non-crystalline SiO₂ bearing 4.1 surface OH groups per nm², reaction O-H* + SiH3Me → O-SiH2Me* + H2 (first ligand exchange), 1.45 nm² cell | r2SCAN+rVV10 (remark: one patch of a glass that a learned potential made) | transition-state ν_imag (lower bound): 837 cm^-1